Calculated properties

crystal & space group & theory & E_f [eV per atom] \\
\hline
ScTeI & Pmmn, No. 59 & rev-vdW-DF2 & -1.25 \\
lanthanum orthoniobate & Cmc2_1, No. 36 & r²SCAN & -3.39 \\